We ran r2SCAN on La2Ni6GaSi (C2/m) and found that its Re ε_r at 633 nm wavelength is -9.4 and its imaginary part of the dielectric function at 633 nm is 19.
We ran r2SCAN on Rh2NiY (R-3m) and found that its Re ε_r at 633 nm wavelength is -14 and its imaginary part of the dielectric function at 633 nm is 26.